Relaxed structures from a DFT study of interstitial Pd in MgZn7Se8 (F-43m)

They can include metastable forms and reference structures, such as a clean host or a free molecule. Learned potentials proposed many of the starting structures, and made any amorphous part.

A periodic cell (Mg4PdSe32Zn28, charge +2, net moment 2 μB), relaxed in r2SCAN:
65
Lattice="0 11.4043 0 -11.4043 0 0 0 0 11.4043" pbc="T T T"
Se -9.956 1.445 1.447
Se -4.206 1.366 1.356
Se -1.423 4.28 1.43
Se -10.038 7.197 1.356
Se -4.227 7.178 1.436
Se -7.123 9.981 1.429
Se -7.165 4.239 1.486
Se -1.453 9.949 1.45
Zn -5.563 2.726 2.728
Zn -8.676 5.844 2.73
Zn -0.018 2.81 2.813
Zn -2.849 5.738 2.815
Zn -5.665 8.557 2.815
Zn -8.593 11.384 2.815
Zn -0.034 8.577 2.861
Zn -2.824 11.371 2.858
Se -7.165 1.491 4.229
Se -9.912 4.238 4.228
Se -1.459 7.151 4.237
Se -4.249 9.945 4.236
Se -1.425 1.433 4.274
Pd -7.128 4.272 4.273
Se -4.292 4.278 4.273
Se -7.124 7.112 4.273
Se -9.971 9.977 4.275
Mg -5.681 0.001 5.715
Zn -2.842 2.811 5.743
Mg -11.402 5.719 5.715
Zn -8.592 8.563 5.743
Zn -2.829 8.573 5.681
Zn -0.032 11.372 5.693
Zn -8.675 2.729 5.843
Zn -5.585 5.82 5.829
Se -1.458 4.245 7.148
Se -7.124 4.279 7.11
Se -7.158 9.946 7.146
Se -1.429 9.975 7.123
Se -10.042 1.361 7.192
Se -4.23 1.439 7.172
Se -9.964 7.174 7.17
Se -4.213 7.189 7.184
Zn -5.664 2.81 8.563
Zn -0.034 2.863 8.581
Zn -8.595 5.74 8.564
Zn -2.823 5.692 8.579
Zn -5.716 8.577 8.576
Zn -0.019 8.57 8.565
Zn -8.539 11.371 8.58
Zn -2.838 11.38 8.566
Se -1.462 1.456 9.939
Se -4.248 4.245 9.937
Se -7.158 7.152 9.938
Se -9.943 9.942 9.94
Se -7.125 1.435 9.978
Se -9.969 4.278 9.977
Se -1.425 7.136 9.973
Se -4.273 9.975 9.973
Zn -8.591 2.812 11.392
Zn -2.825 2.866 11.373
Mg -5.679 5.722 11.401
Zn -0.032 5.695 11.374
Zn -8.535 8.576 11.373
Zn -2.833 8.572 11.386
Zn -5.708 11.372 11.374
Mg -0.008 11.393 11.383

A periodic cell (Mg4PdSe32Zn28, charge +4), relaxed in r2SCAN:
65
Lattice="0 11.4043 0 -11.4043 0 0 0 0 11.4043" pbc="T T T"
Se -4.259 1.428 1.301
Se -9.907 1.471 1.442
Se -7.174 4.288 1.413
Se -1.4 4.289 1.413
Se -9.957 7.135 1.415
Se -4.216 7.181 1.446
Se -1.397 9.92 1.413
Se -7.145 9.947 1.453
Zn -8.57 0.004 2.845
Zn -11.31 2.904 2.803
Zn -5.905 2.873 2.833
Zn -2.787 5.776 2.809
Zn -5.677 8.527 2.845
Zn -2.817 11.178 2.83
Zn -8.552 5.734 2.852
Zn -11.371 8.527 2.853
Pd -3.413 2.267 3.433
Se -9.908 4.269 4.233
Se -1.427 7.181 4.24
Se -1.281 1.432 4.273
Se -7.191 1.456 4.256
Se -4.255 4.4 4.278
Se -7.108 7.132 4.273
Se -4.234 9.905 4.259
Se -9.963 9.972 4.269
Mg -5.661 0.03 5.677
Zn -8.576 2.868 5.703
Mg -11.36 5.732 5.683
Zn -2.824 8.523 5.704
Zn -8.529 8.559 5.734
Zn -5.82 5.773 5.844
Zn -11.315 11.276 5.835
Zn -2.817 2.877 5.931
Se -9.962 1.437 7.138
Se -4.254 7.134 7.138
Se -7.127 9.972 7.135
Se -4.234 1.448 7.205
Se -7.143 4.253 7.163
Se -1.394 4.293 7.192
Se -9.914 7.179 7.167
Se -1.43 9.954 7.155
Zn -5.725 8.572 8.544
Zn -8.527 11.373 8.549
Zn -2.824 -0.001 8.583
Zn -11.369 2.85 8.582
Zn -5.678 2.859 8.582
Zn -8.552 5.726 8.577
Zn -2.834 5.728 8.579
Zn -11.372 8.54 8.572
Se -1.427 1.463 9.927
Se -4.217 4.262 9.926
Se -7.14 7.179 9.931
Se -9.914 9.946 9.931
Se -7.11 1.432 9.977
Se -9.959 4.292 9.974
Se -1.392 7.13 9.977
Se -4.25 9.973 9.98
Zn -2.788 2.894 11.326
Zn -5.822 11.265 11.338
Mg -11.36 0.024 11.38
Zn -8.558 2.848 11.373
Zn -11.373 5.713 11.397
Mg -5.662 5.729 11.38
Zn -8.555 8.532 11.381
Zn -2.831 8.527 11.383

A periodic cell (Mg4PdSe32Zn28, charge +4, net moment 2 μB), relaxed in r2SCAN:
65
Lattice="0 11.4043 0 -11.4043 0 0 0 0 11.4043" pbc="T T T"
Zn -11.372 5.712 -0.001
Se -4.262 1.422 1.303
Se -9.899 1.476 1.436
Se -7.163 4.299 1.421
Se -1.397 4.293 1.408
Se -9.957 7.139 1.41
Se -4.216 7.187 1.439
Se -7.145 9.945 1.446
Se -1.384 9.923 1.419
Zn -11.309 2.899 2.809
Zn -5.906 2.866 2.826
Zn -8.552 5.739 2.844
Zn -2.794 5.779 2.811
Zn -2.818 11.179 2.823
Zn -11.367 8.528 2.85
Zn -5.689 8.523 2.85
Zn -8.58 11.386 2.851
Pd -3.427 2.254 3.45
Se -9.901 4.267 4.23
Se -1.429 7.183 4.236
Se -1.281 1.434 4.282
Se -7.203 1.454 4.253
Se -4.255 4.402 4.283
Se -7.118 7.137 4.276
Se -4.234 9.899 4.257
Se -9.962 9.96 4.278
Mg -5.664 0.027 5.684
Zn -8.578 2.861 5.723
Mg -11.355 5.735 5.687
Zn -2.827 8.522 5.715
Zn -8.526 8.563 5.73
Zn -5.827 5.773 5.827
Zn -11.318 11.267 5.823
Zn -2.812 2.884 5.925
Se -9.969 1.43 7.14
Se -4.253 7.126 7.135
Se -7.121 9.974 7.143
Se -4.234 1.448 7.206
Se -7.14 4.255 7.164
Se -1.386 4.297 7.196
Se -9.912 7.182 7.166
Se -1.434 9.953 7.158
Zn -5.718 8.563 8.537
Zn -8.532 11.377 8.544
Zn -11.375 2.851 8.579
Zn -5.68 2.857 8.584
Zn -8.551 5.732 8.573
Zn -2.829 5.719 8.574
Zn -11.37 8.539 8.569
Zn -2.826 11.403 8.586
Se -1.43 1.468 9.929
Se -4.216 4.262 9.925
Se -7.137 7.18 9.929
Se -9.915 9.948 9.928
Se -7.112 1.433 9.977
Se -9.956 4.294 9.967
Se -1.393 7.134 9.972
Se -4.251 9.972 9.979
Zn -2.796 2.893 11.334
Zn -5.823 11.267 11.332
Mg -11.357 0.023 11.375
Zn -8.548 2.867 11.381
Mg -5.663 5.732 11.374
Zn -8.555 8.532 11.374
Zn -2.822 8.535 11.391

A periodic cell (Mg4PdSe32Zn28), relaxed in r2SCAN with forces of up to 0.10 eV/Å left:
65
Lattice="0 11.4043 0 -11.4043 0 0 0 0 11.4043" pbc="T T T"
Mg -0.074 0.077 0.071
Se -4.455 1.375 1.375
Se -1.379 4.434 1.375
Se -9.963 7.137 1.409
Se -7.13 9.961 1.406
Se -9.897 1.475 1.467
Se -7.17 4.267 1.452
Se -4.26 7.176 1.453
Se -1.466 9.89 1.458
Pd -2.131 2.09 2.123
Zn -5.736 2.858 2.845
Zn -8.549 5.725 2.835
Zn -2.849 5.733 2.836
Zn -11.398 8.522 2.846
Zn -5.73 8.539 2.842
Zn -8.524 11.396 2.839
Zn -11.298 2.882 2.915
Zn -2.906 11.261 2.887
Se -7.174 1.467 4.251
Se -9.908 4.285 4.28
Se -4.252 4.262 4.25
Se -7.119 7.114 4.278
Se -1.462 7.172 4.252
Se -9.936 9.942 4.25
Se -4.288 9.905 4.287
Se -1.375 1.379 4.451
Mg -5.722 0.018 5.718
Zn -8.543 2.846 5.728
Zn -2.842 2.862 5.735
Zn -5.678 5.676 5.674
Mg -0.002 5.73 5.717
Zn -8.529 8.531 5.71
Zn -2.842 8.536 5.727
Zn -11.308 11.311 5.743
Se -9.957 1.418 7.134
Se -7.115 4.289 7.114
Se -4.285 7.117 7.114
Se -1.412 9.962 7.129
Se -4.253 1.467 7.166
Se -1.452 4.27 7.17
Se -9.943 7.185 7.177
Se -7.175 9.95 7.171
Zn -11.396 2.85 8.524
Zn -5.727 2.844 8.538
Zn -8.536 5.714 8.531
Zn -2.845 5.726 8.541
Zn -5.715 8.533 8.528
Zn -2.847 11.397 8.522
Zn -11.393 8.581 8.581
Zn -8.581 11.385 8.577
Se -1.469 1.472 9.892
Se -9.943 4.264 9.941
Se -4.283 4.284 9.906
Se -7.18 7.184 9.939
Se -4.256 9.945 9.933
Se -7.136 1.418 9.951
Se -1.414 7.136 9.955
Se -9.996 9.996 9.994
Zn -2.906 2.888 11.29
Zn -11.327 5.741 11.32
Zn -5.747 11.314 11.302
Zn -8.524 2.85 11.394
Mg -5.722 5.728 11.402
Zn -2.85 8.522 11.387
Zn -8.583 8.578 11.39

A periodic cell (Mg4PdSe32Zn28, charge +1, net moment 1 μB), relaxed in r2SCAN with forces of up to 0.12 eV/Å left:
65
Lattice="0 11.4043 0 -11.4043 0 0 0 0 11.4043" pbc="T T T"
Zn -8.573 2.832 0.035
Mg -5.7 5.703 0.044
Se -4.232 1.39 1.382
Se -1.426 4.279 1.395
Se -10.013 7.171 1.382
Se -1.454 9.949 1.446
Se -7.125 9.978 1.389
Se -9.961 1.441 1.457
Se -4.233 7.173 1.454
Se -7.165 4.239 1.559
Zn -5.59 2.721 2.842
Zn -0.035 2.827 2.816
Zn -2.822 5.724 2.819
Zn -8.666 5.827 2.842
Zn -5.677 8.592 2.817
Zn -8.579 11.359 2.814
Zn -0.022 8.569 2.853
Zn -2.831 11.385 2.852
Se -7.173 1.382 4.238
Se -9.998 4.232 4.238
Se -1.452 7.161 4.24
Se -4.234 9.953 4.24
Se -1.428 1.426 4.272
Pd -7.13 4.271 4.29
Se -4.221 4.285 4.269
Se -7.117 7.204 4.269
Se -9.986 9.975 4.272
Zn -8.67 2.72 5.723
Zn -2.825 2.84 5.727
Mg -0.016 5.718 5.722
Zn -5.594 5.823 5.72
Zn -8.565 8.586 5.728
Zn -2.833 8.568 5.686
Mg -5.684 11.378 5.726
Zn -0.024 11.382 5.691
Se -7.125 4.278 7.039
Se -1.427 9.976 7.128
Se -10.023 1.379 7.171
Se -4.232 1.452 7.152
Se -1.452 4.249 7.178
Se -9.95 7.173 7.152
Se -4.232 7.171 7.16
Se -7.156 9.951 7.185
Zn -5.686 2.835 8.519
Zn -8.568 5.716 8.518
Zn -0.008 2.86 8.581
Zn -2.848 5.69 8.577
Zn -5.712 8.555 8.579
Zn -0.004 8.553 8.553
Zn -8.545 11.394 8.584
Zn -2.849 11.4 8.553
Se -1.464 1.458 9.941
Se -4.281 4.25 9.941
Se -7.153 7.12 9.941
Se -9.948 9.939 9.943
Se -7.126 1.464 9.976
Se -9.941 4.277 9.975
Se -1.425 7.131 9.972
Se -4.27 9.979 9.972
Zn -2.853 2.864 11.37
Zn -0.003 5.694 11.373
Zn -8.54 8.548 11.368
Zn -2.847 8.555 11.399
Zn -5.709 11.4 11.371
Mg -0.006 11.399 11.387

A periodic cell (Mg4PdSe32Zn28, charge +3, net moment 1 μB), relaxed in r2SCAN:
65
Lattice="0 11.4043 0 -11.4043 0 0 0 0 11.4043" pbc="T T T"
Mg -5.688 5.716 0.023
Se -9.96 1.444 1.446
Se -4.197 1.365 1.351
Se -1.423 4.285 1.421
Se -10.038 7.207 1.352
Se -4.219 7.185 1.44
Se -7.118 9.981 1.421
Se -7.162 4.241 1.542
Se -1.453 9.95 1.457
Zn -5.541 2.696 2.747
Zn -8.706 5.863 2.746
Zn -0.026 2.811 2.804
Zn -2.846 5.737 2.81
Zn -5.667 8.558 2.81
Zn -8.592 11.377 2.803
Zn -0.036 8.575 2.86
Zn -2.827 11.368 2.86
Se -7.169 1.479 4.226
Se -9.922 4.235 4.226
Se -1.453 7.152 4.24
Se -4.25 9.95 4.239
Se -1.423 1.443 4.278
Pd -7.123 4.28 4.26
Se -4.287 4.287 4.274
Se -7.116 7.119 4.274
Se -9.961 9.98 4.277
Zn -2.842 2.812 5.748
Mg -0.004 5.709 5.722
Zn -8.592 8.562 5.748
Zn -2.834 8.57 5.678
Mg -5.693 11.399 5.723
Zn -0.032 11.37 5.689
Zn -8.687 2.715 5.82
Zn -5.564 5.841 5.82
Se -7.121 4.282 7.059
Se -1.426 9.977 7.117
Se -10.039 1.364 7.193
Se -4.232 1.442 7.17
Se -1.462 4.243 7.162
Se -9.962 7.17 7.169
Se -4.206 7.197 7.193
Se -7.161 9.941 7.162
Zn -5.666 2.812 8.552
Zn -0.035 2.858 8.585
Zn -8.591 5.737 8.552
Zn -2.831 5.688 8.587
Zn -5.714 8.573 8.587
Zn -0.02 8.564 8.558
Zn -8.545 11.368 8.585
Zn -2.837 11.383 8.559
Se -1.466 1.458 9.939
Se -4.266 4.25 9.941
Se -7.153 7.137 9.941
Se -9.946 9.937 9.938
Se -7.124 1.451 9.977
Se -9.952 4.28 9.977
Se -1.421 7.135 9.974
Se -4.267 9.982 9.975
Zn -8.597 2.807 11.399
Zn -2.832 2.871 11.364
Zn -0.03 5.695 11.369
Zn -8.532 8.571 11.363
Zn -2.832 8.569 11.383
Zn -5.709 11.373 11.368
Mg -0.01 11.393 11.379

A periodic cell (Mg4PdSe32Zn28, charge +2, net moment 2 μB), relaxed in r2SCAN:
65
Lattice="0 11.4043 0 -11.4043 0 0 0 0 11.4043" pbc="T T T"
Zn -2.836 2.876 0.037
Zn -0.039 5.723 0.033
Zn -2.89 8.516 0.002
Zn -8.536 8.569 0.037
Zn -5.68 11.367 0.033
Zn -8.413 2.975 0.076
Mg -0.152 11.254 0.158
Se -4.263 1.424 1.411
Se -9.945 1.463 1.386
Se -1.438 4.304 1.435
Se -9.984 7.142 1.413
Se -7.106 9.967 1.433
Se -7.099 4.307 1.503
Se -4.261 7.149 1.465
Se -1.558 9.85 1.555
Zn -0.037 2.875 2.832
Zn -8.534 11.366 2.833
Zn -5.672 2.839 2.862
Zn -8.568 5.733 2.86
Zn -2.879 5.714 2.875
Zn -5.695 8.531 2.877
Zn -0.009 8.514 2.889
Zn -2.892 11.402 2.889
Se -7.183 1.466 4.213
Se -9.941 4.228 4.214
Se -1.417 1.428 4.259
Se -4.282 4.274 4.276
Se -7.139 7.129 4.274
Se -1.471 7.146 4.259
Se -4.263 9.942 4.259
Se -9.984 9.991 4.258
Mg -5.688 0.039 5.681
Zn -2.869 2.844 5.67
Zn -8.518 2.89 5.681
Mg -11.368 5.726 5.679
Zn -5.689 5.724 5.678
Zn -8.569 8.54 5.672
Zn -2.88 8.533 5.692
Zn -0.038 11.373 5.675
Se -9.975 1.434 7.124
Se -7.109 4.297 7.105
Se -1.511 4.313 7.093
Se -4.283 7.127 7.127
Se -7.099 9.895 7.099
Se -1.436 9.969 7.102
Se -4.219 1.465 7.175
Se -9.941 7.188 7.18
Zn -0.106 2.976 8.42
Zn -8.431 11.312 8.426
Zn -5.683 2.89 8.513
Zn -8.518 5.716 8.514
Zn -0.039 8.57 8.532
Zn -2.839 11.367 8.526
Zn -2.873 5.734 8.56
Zn -5.677 8.531 8.566
Se -1.393 1.458 9.947
Se -4.219 4.228 9.939
Se -7.186 7.186 9.94
Se -9.949 10.019 9.947
Pd -9.999 1.421 9.99
Se -7.122 1.431 9.966
Se -9.976 4.274 9.969
Se -1.418 7.142 9.976
Se -4.263 9.989 9.976
Mg -5.682 5.726 11.366

A periodic cell (Mg4PdSe32Zn28, charge +1, net moment 1 μB), relaxed in r2SCAN with forces of up to 0.14 eV/Å left:
65
Lattice="0 11.4043 0 -11.4043 0 0 0 0 11.4043" pbc="T T T"
Mg -11.384 0.063 0.147
Zn -2.896 8.516 0.174
Se -7.16 9.99 1.345
Se -4.3 1.44 1.407
Se -7.175 4.266 1.435
Se -1.438 4.285 1.359
Se -10.01 7.136 1.412
Se -9.903 1.525 1.477
Se -4.309 7.129 1.48
Se -1.471 9.966 1.574
Zn -8.527 0.014 2.823
Zn -5.73 2.871 2.83
Zn -0.016 2.891 2.822
Zn -8.576 5.708 2.826
Zn -2.863 5.667 2.822
Zn -5.772 8.579 2.819
Zn -2.912 0.039 2.89
Zn -11.398 8.529 2.895
Se -7.173 1.48 4.223
Se -1.44 1.475 4.236
Se -9.959 4.256 4.215
Se -7.151 7.138 4.244
Se -1.485 7.127 4.214
Se -9.951 9.996 4.236
Se -4.319 9.957 4.214
Se -4.299 4.289 4.251
Zn -11.381 0.048 5.597
Zn -2.919 8.524 5.599
Mg -5.763 0 5.693
Zn -8.571 2.869 5.671
Zn -2.853 2.894 5.663
Zn -5.734 5.707 5.668
Mg -0.034 5.671 5.674
Zn -8.535 8.584 5.666
Se -1.448 9.997 6.926
Se -10.005 1.446 7.082
Se -4.303 1.526 7.081
Se -7.145 4.286 7.096
Se -9.918 7.129 7.07
Se -4.305 7.137 7.088
Se -1.482 4.244 7.175
Se -7.202 9.96 7.188
Zn -2.904 0.087 8.35
Zn -0.008 8.483 8.315
Zn -8.637 0.025 8.532
Zn -0.01 2.834 8.528
Zn -5.748 2.866 8.537
Zn -8.568 5.687 8.528
Zn -2.914 5.711 8.514
Zn -5.718 8.533 8.52
Se -7.16 1.419 9.947
Se -1.475 1.407 9.929
Se -4.267 4.242 9.92
Se -10.001 4.281 9.947
Se -7.211 7.187 9.914
Se -1.461 7.154 9.941
Pd -1.517 9.913 9.88
Se -10.087 9.95 9.914
Se -4.246 9.982 9.939
Zn -5.709 0.033 11.386
Zn -2.89 2.844 11.381
Zn -8.547 2.884 11.373
Zn -11.398 5.718 11.38
Mg -5.744 5.713 11.356
Zn -8.632 8.549 11.377

A periodic cell (Mg4PdSe32Zn28, charge +1, net moment 1 μB), relaxed in r2SCAN:
65
Lattice="0 11.4043 0 -11.4043 0 0 0 0 11.4043" pbc="T T T"
Mg -0.035 0.053 0.044
Zn -8.53 2.854 0.025
Mg -5.718 5.736 0.014
Se -4.445 1.425 1.355
Se -1.382 4.401 1.411
Se -9.972 7.129 1.43
Se -7.135 9.956 1.432
Se -9.911 1.464 1.484
Se -7.167 4.273 1.467
Se -4.255 7.182 1.475
Se -1.446 9.901 1.454
Pd -2.25 2.202 2.287
Zn -2.926 11.223 2.814
Zn -11.243 2.878 2.946
Zn -5.758 2.879 2.88
Zn -8.529 5.738 2.856
Zn -2.873 5.744 2.878
Zn -11.398 8.522 2.869
Zn -5.727 8.538 2.877
Zn -8.525 11.399 2.867
Se -7.173 1.467 4.266
Se -9.895 4.308 4.299
Se -4.267 4.268 4.278
Se -7.114 7.119 4.308
Se -1.464 7.172 4.262
Se -9.94 9.942 4.261
Se -4.273 9.93 4.291
Se -1.34 1.439 4.459
Mg -5.715 0.028 5.734
Zn -8.542 2.846 5.739
Zn -5.691 5.674 5.713
Mg -0.001 5.74 5.736
Zn -8.529 8.54 5.731
Zn -2.846 8.537 5.735
Zn -2.857 2.884 5.766
Zn -11.307 11.271 5.761
Se -9.974 1.42 7.132
Se -7.12 4.276 7.144
Se -4.286 7.124 7.126
Se -1.414 9.954 7.143
Se -4.248 1.475 7.185
Se -1.454 4.277 7.183
Se -9.93 7.179 7.189
Se -7.167 9.958 7.178
Zn -11.396 2.867 8.533
Zn -2.845 5.737 8.548
Zn -5.724 8.53 8.537
Zn -2.846 11.397 8.527
Zn -5.718 2.844 8.573
Zn -8.53 5.716 8.56
Zn -11.385 8.563 8.583
Zn -8.572 11.383 8.576
Se -1.458 1.466 9.906
Se -4.266 4.295 9.926
Se -4.246 9.938 9.939
Se -7.132 1.419 9.988
Se -9.938 4.254 9.959
Se -1.413 7.132 9.976
Se -7.176 7.186 9.958
Se -9.976 9.981 9.982
Zn -2.909 2.849 11.269
Zn -11.308 5.746 11.317
Zn -5.767 11.254 11.294
Zn -2.849 8.521 11.402
Zn -8.586 8.568 11.403

A periodic cell (Mg4PdSe32Zn28), relaxed in r2SCAN:
65
Lattice="0 11.4043 0 -11.4043 0 0 0 0 11.4043" pbc="T T T"
Mg -0.003 0.002 0.001
Zn -2.821 2.834 0.024
Zn -8.576 2.859 0.003
Mg -5.699 5.675 0.015
Zn -0.006 5.668 0.031
Zn -8.574 8.53 0.026
Zn -2.827 8.544 0.024
Zn -5.699 11.396 0.03
Se -4.263 1.408 1.446
Se -9.979 7.098 1.449
Se -7.132 9.964 1.436
Se -9.919 1.417 1.507
Se -7.159 4.225 1.479
Se -4.274 7.187 1.465
Se -1.447 9.938 1.479
Se -1.543 4.346 1.602
Zn -5.7 2.825 2.859
Zn -0.028 2.842 2.853
Zn -8.55 5.676 2.88
Zn -0.005 8.528 2.859
Zn -5.731 8.554 2.88
Zn -8.523 11.354 2.904
Zn -2.853 11.378 2.878
Zn -2.983 5.812 2.982
Se -1.425 1.402 4.3
Se -7.166 1.456 4.26
Se -9.948 4.218 4.254
Se -4.297 4.256 4.316
Se -7.132 7.117 4.302
Se -1.458 7.17 4.284
Se -4.248 9.927 4.263
Se -9.993 9.969 4.29
Zn -8.573 2.83 5.727
Zn -2.827 2.842 5.725
Zn -5.707 5.685 5.729
Mg -0.002 5.673 5.714
Zn -2.865 8.538 5.732
Zn -8.556 8.566 5.706
Mg -5.714 11.395 5.702
Zn -0.003 11.4 5.735
Se -4.262 1.458 7.147
Se -7.108 4.252 7.129
Se -9.958 7.181 7.142
Se -1.424 9.949 7.133
Se -9.977 1.408 7.16
Se -1.448 4.225 7.192
Se -4.274 7.108 7.151
Se -7.151 9.93 7.176
Zn -8.446 5.814 8.445
Zn -2.963 11.296 8.47
Zn -5.704 2.824 8.588
Zn -0.003 2.828 8.608
Zn -2.851 5.675 8.58
Zn -5.694 8.536 8.575
Zn -0.009 8.532 8.586
Zn -8.549 11.377 8.575
Se -1.552 1.316 9.89
Se -9.821 4.358 9.877
Se -7.13 1.405 10.004
Se -4.235 4.217 9.966
Se -1.423 7.105 10.004
Se -7.141 7.17 9.972
Se -9.945 9.924 9.962
Se -4.289 9.948 10.007
Pd -0.148 3.079 11.257

A periodic cell (Mg4PdSe32Zn28), relaxed in r2SCAN:
65
Lattice="0 11.4043 0 -11.4043 0 0 0 0 11.4043" pbc="T T T"
Mg -11.371 0.011 0.005
Zn -2.845 2.825 0.015
Zn -8.587 2.868 0.024
Mg -5.703 5.701 0
Zn -0.001 5.686 0.004
Zn -8.538 8.524 0.013
Zn -2.847 8.569 0.009
Pd -8.257 0.35 0.246
Se -4.282 1.416 1.42
Se -1.454 4.3 1.432
Se -9.994 7.12 1.423
Se -1.444 9.946 1.449
Se -7.161 4.246 1.458
Se -4.225 7.153 1.454
Se -7.072 9.825 1.508
Se -10.106 1.526 1.581
Zn -2.832 0.003 2.824
Zn -5.725 2.828 2.841
Zn -8.548 5.711 2.828
Zn -8.572 11.384 2.849
Zn -2.878 5.698 2.871
Zn -0.022 8.536 2.858
Zn -0.102 2.975 2.977
Zn -5.592 8.479 2.961
Se -7.174 1.448 4.235
Se -1.442 1.423 4.296
Se -9.925 4.281 4.271
Se -4.291 4.258 4.27
Se -7.123 7.114 4.283
Se -1.472 7.154 4.253
Se -9.985 9.954 4.273
Se -4.195 9.967 4.267
Mg -5.703 0.008 5.698
Zn -8.56 2.825 5.704
Zn -2.848 2.859 5.702
Mg -11.395 5.731 5.723
Zn -5.684 5.711 5.692
Zn -8.545 8.548 5.702
Zn -2.825 8.56 5.731
Zn -11.395 11.389 5.693
Se -9.993 1.419 7.122
Se -4.212 1.455 7.143
Se -7.124 4.298 7.09
Se -4.262 7.131 7.126
Se -7.147 9.933 7.147
Se -1.412 9.99 7.143
Se -1.456 4.255 7.157
Se -9.926 7.167 7.179
Zn -5.577 2.982 8.445
Zn -8.521 0.016 8.533
Zn -0.026 2.834 8.547
Zn -8.551 5.676 8.565
Zn -2.822 5.729 8.554
Zn -5.705 8.541 8.551
Zn -0.008 8.539 8.553
Zn -2.858 11.39 8.577
Se -7.033 1.527 9.786
Se -7.159 7.145 9.934
Se -9.929 9.93 9.928
Se -1.46 1.446 9.95
Se -9.996 4.261 9.971
Se -4.195 4.272 9.956
Se -1.416 7.138 9.993
Se -4.289 9.968 9.982
Zn -5.714 0.012 11.38

A periodic cell (Mg4PdSe32Zn28, charge +2, net moment 2 μB), relaxed in r2SCAN:
65
Lattice="0 11.4043 0 -11.4043 0 0 0 0 11.4043" pbc="T T T"
Zn -8.587 8.586 0.006
Mg -11.378 11.39 0.032
Se -4.262 1.426 1.436
Pd -4.274 4.257 1.446
Se -1.418 4.267 1.439
Se -9.953 7.115 1.434
Se -7.109 9.96 1.437
Se -9.917 1.475 1.469
Se -7.083 4.251 1.452
Se -4.237 7.094 1.461
Se -1.465 9.929 1.464
Zn -11.367 8.569 2.843
Zn -8.571 11.364 2.846
Zn -11.372 2.807 2.904
Zn -8.529 5.726 2.889
Zn -5.726 8.531 2.891
Zn -2.804 11.375 2.901
Zn -5.808 2.717 2.987
Zn -2.72 5.791 2.984
Se -9.917 4.242 4.234
Se -4.231 9.921 4.233
Se -7.218 1.392 4.314
Se -1.401 1.407 4.298
Se -4.261 4.268 4.28
Se -7.13 7.133 4.309
Se -1.39 7.218 4.303
Se -9.973 9.976 4.283
Zn -2.807 2.8 5.734
Zn -8.57 2.862 5.744
Mg -11.379 5.677 5.725
Zn -5.73 5.726 5.737
Zn -8.564 8.57 5.73
Zn -2.858 8.561 5.742
Zn -11.384 11.382 5.732
Mg -5.662 11.384 5.725
Se -9.975 1.427 7.135
Se -7.107 4.27 7.15
Se -4.266 7.113 7.147
Se -1.422 9.977 7.136
Se -4.233 1.47 7.19
Se -1.467 4.242 7.181
Se -9.951 7.168 7.153
Se -7.158 9.963 7.152
Zn -11.365 2.871 8.545
Zn -8.588 5.7 8.522
Zn -11.381 8.57 8.543
Zn -5.698 8.588 8.521
Zn -8.572 11.382 8.543
Zn -5.727 2.814 8.578
Zn -2.816 5.724 8.58
Zn -2.858 11.366 8.553
Se -1.388 1.403 9.892
Se -7.249 7.257 9.852
Se -9.953 9.958 9.948
Se -7.131 1.397 9.977
Se -4.242 4.248 10.017
Se -9.953 4.279 10
Se -1.389 7.134 9.974
Se -4.267 9.961 10
Zn -2.723 2.723 11.313
Mg -5.836 5.855 11.261
Zn -8.531 2.816 11.382
Zn -11.376 5.728 11.389
Zn -2.815 8.528 11.386
Zn -5.733 11.372 11.384

A periodic cell (Mg4PdSe32Zn28, charge +1, net moment 1 μB), relaxed in r2SCAN:
65
Lattice="0 11.4043 0 -11.4043 0 0 0 0 11.4043" pbc="T T T"
Mg -11.385 0.028 0.011
Se -4.301 1.232 1.434
Se -7.078 4.255 1.441
Se -1.485 4.273 1.433
Se -9.989 7.072 1.426
Se -4.26 7.307 1.439
Se -7.199 9.956 1.42
Se -9.945 1.52 1.458
Pd -4.288 4.275 1.464
Se -1.417 9.945 1.456
Zn -11.373 8.543 2.835
Zn -8.603 11.4 2.829
Zn -5.748 2.648 2.89
Zn -0.028 2.842 2.888
Zn -8.529 5.693 2.869
Zn -2.829 5.889 2.891
Zn -5.75 8.607 2.882
Zn -2.827 11.305 2.895
Se -9.946 4.243 4.237
Se -4.287 4.276 4.236
Se -7.227 1.419 4.281
Se -1.437 1.403 4.275
Se -7.148 7.145 4.279
Se -1.436 7.212 4.279
Se -4.262 9.932 4.293
Se -9.999 9.988 4.268
Mg -5.701 0.02 5.732
Zn -2.834 2.838 5.682
Zn -8.592 2.855 5.735
Zn -5.748 5.706 5.684
Mg -0.008 5.689 5.706
Zn -2.886 8.54 5.749
Zn -8.589 8.567 5.702
Zn -0.025 11.384 5.715
Se -10.013 1.424 7.131
Se -7.139 4.279 7.132
Se -4.305 7.088 7.136
Se -9.98 7.175 7.147
Se -7.187 9.961 7.139
Se -1.457 9.979 7.13
Se -4.256 1.516 7.169
Se -1.495 4.254 7.164
Zn -2.886 0.003 8.523
Zn -0.02 2.871 8.54
Zn -8.602 5.701 8.521
Zn -5.735 8.562 8.505
Zn -0.033 8.558 8.545
Zn -8.588 11.389 8.542
Zn -5.748 2.845 8.584
Zn -2.869 5.698 8.588
Se -1.452 1.43 9.91
Se -7.26 7.232 9.874
Se -9.988 9.956 9.932
Se -4.296 9.97 9.925
Se -7.146 1.398 9.975
Se -9.988 4.276 9.976
Se -4.285 4.252 10.037
Se -1.443 7.135 9.976
Mg -5.785 5.912 11.332
Zn -2.86 2.66 11.386
Zn -8.532 2.852 11.374
Zn -0.033 5.696 11.379
Zn -8.644 8.553 11.403
Zn -2.825 8.625 11.367
Zn -5.765 11.305 11.368
